DFT results

[r2SCAN+D3(BJ)] VS2IBr (P-1) (remark: without LO-TO splitting): highest Γ-point phonon frequency = 614 1/cm
[DFT-r2SCAN] CdNi4Yb (F-43m), (111) biaxial strain, ε∥ = -3%, ε⊥ = 0 (remark: without LO-TO splitting): highest Γ-point phonon frequency = 351 1/cm
[DFT (LDA)] SnIn2ZnSb4 (I-42m) (remark: without LO-TO splitting): highest Γ-point phonon frequency = 197 1/cm
[DFT-r2SCAN] Ba2Cu2Cd2S5 (C2/m), +2% uniaxial strain along [001], other dimensions held (remark: without LO-TO splitting): highest Γ-point phonon frequency = 293 1/cm
[HSE06+D3] rhombohedral selenium (R-3), at 8 gigapascals (remark: without LO-TO splitting): highest Γ-point phonon frequency = 255 1/cm [lab value: Se (trigonal, P3121) at ambient pressure: highest zone-centre phonon 237 cm⁻¹ (A1 Raman)]
[DFT-r2SCAN] SnCu4Ca (F-43m) (remark: without LO-TO splitting): highest Γ-point phonon frequency = 255 1/cm
[DFT-HSE06] Heusler AlRu2Ti (remark: without LO-TO splitting): highest Γ-point phonon frequency = 332 1/cm
[DFT-PBEsol] Zn4BeSeTe4 (Imm2), (001) in-plane biaxial strain of -1.5% (remark: without LO-TO splitting): highest Γ-point phonon frequency = 458 1/cm